Calculations on InSn₂Te₃ [C2/m] with TM yield a density of states N(E) averaged over approximately EF ± 0.4 eV of 0.367 states/eV per atom. Calculations on ScHfGe4 [Pm] with r2SCAN+SOC yield a density of states N(E) averaged over approximately EF ± 0.4 eV of 0.279 states/eV per atom. Calculations on Ti₃MoCuNi [I4/mmm] (-1% isotropic strain within the (110) plane) with HSE yield a density of states N(E) averaged over approximately EF ± 0.4 eV of 0.777 states/eV per atom, a strain energy per atom of 1.575 meV atom⁻¹ and a direction-averaged in-plane stress σip (positive for tension) of -1.934 GPa. Calculations on Co2Pt8ZnCd [I4/mmm] (at 15 GPa) with rev-vdW-DF2 yield a density of states N(E) averaged over approximately EF ± 0.4 eV of 0.827 states/eV per atom, a spin polarization near the Fermi level of -23.13 % and a maximum local spin moment of 1.875 μ_B.